Calculated properties

Task: estimate the PBE result for a sheet of BiTeI (remark: without LO-TO splitting).
Answer: highest optical phonon frequency at Γ 147 1/cm

Task: estimate the TPSS result for BN (Fmm2, no. 42) (remark: doubtful: it includes the strain energy of another functional's geometry).
Answer: ΔE (vs. P63/mmc phase) 0.16 meV/atom

Q: What does B3LYP give for BaPbSn₂O₆ (Pmm2, no. 25)?
A: The computed E_gap is 2.58 eV.

Q: What does GFN1-xTB (tight binding) give for Ga₂AlAs₃ (I4̄m2, no. 119) ((001) plane strained biaxially by +3%)?
A: The volume per atom is 23.8 Å^3/atom.